DFT results

HSE06-D3(BJ)//r2SCAN+rVV10 gives the reaction MoOF3* + H2 → MoHOF2* + HF on amorphous HfO₂ (6.7 OH per nm²) that has undergone O-H* + MoOF₄ → O-MoOF₃* + HF (surface cell area 1.19 nm²) (remark: not checked against measurements; one patch of a glass that a learned potential made; the precursor's own reaction is doubtful) an E(adsorbed products) − E(separated reactants) of 0.70 eV, a ΔEr for non-interacting reactants going to non-interacting products of 1.03 eV and a desorption energy of the gaseous by-product of 0.33 eV.

optB88-vdW//r2SCAN+rVV10 predicts that the reaction C2H5S2* → C2H4 + HS* + S* at a full inhibitor layer of 1,2-ethanedithiol (bound by ethanedithiol → C2H5S2* + ½ H2; 3.2 per nm²) on bare Ru(0001) (1.57 nm² cell) (remark: r2SCAN+rVV10 missed its lab check on layers' densities and losses; other bonds change too; the products may lie far above their lowest places) has a ΔE_rxn (adsorbed products) of -1.56 eV.

r2SCAN+rVV10 predicts that the reaction Ru(EtCp)(NC4H4) → C11H12NRu* + H* (by C-H scission, with the H going to the surface's N; Ru(EtCp)(NC4H4) = (ethylcyclopentadienyl)(pyrrolyl)ruthenium) on bare TiN(100) (1.16 nm² cell) (remark: not checked against measurements) has an E(adsorbed products) − E(separated reactants) of -0.91 eV.

rev-vdW-DF2//r2SCAN+rVV10 gives the reaction [C4H9S]* + AlCl3 → Cl* + [C4H9S]AlCl2* at a full inhibitor layer of butanethiol (bound by BuSH → C4H9S* + ½ H2; 6.1 per nm²), less one molecule per cell, on bare W(110) slab (surface cell area 1.48 nm²) (remark: not checked against measurements; other bonds change too; the reference layer relaxed to a lower form) an E(adsorbed products) − E(separated reactants) of -1.36 eV and a ΔEr for non-interacting reactants going to non-interacting products of 1.33 eV.

r2SCAN+rVV10 gives the reaction O-H* + Ru(EtCp)2 → O-Ru(EtCp)* + EtCpH (Ru(EtCp)2 = bis(ethylcyclopentadienyl)ruthenium) at a full inhibitor layer of octylphosphonic acid (bound by OctPO3H2 + OH* → PC8H18O3* + H2O; 4.1 per nm²), less one molecule per cell, on a-SiO₂ with a surface OH coverage of 4.1 per nm² (surface cell area 1.45 nm²) (remark: not checked against measurements; one patch of a glass that a learned potential made; the reference layer relaxed to a lower form; the slab has a lower form) an E(adsorbed products) − E(separated reactants) of 1.37 eV.